Simulation summary

| Crystal | Space group | Functional | Remark | E − E_fcc [meV atom⁻¹] |
|---|---|---|---|---|
| rhombohedral gold (Au) | #166 | DFT (PBEsol) | doubtful | 0.15 |
| rhombohedral platinum (Pt) | #166 | DFT-LDA | doubtful: it includes the strain energy of another functional's geometry | 43.63 |